formula, space group, method, result
CuSrSi2, P21/m, r2SCAN, DOS at E_F 0.25 per eV per atom
GaFeMn, I4mm, r2SCAN, mean Mn Bader volume 12.3 Å³; mean Fe Bader volume 13.0 Å³; mean Ga Bader volume 14.7 Å³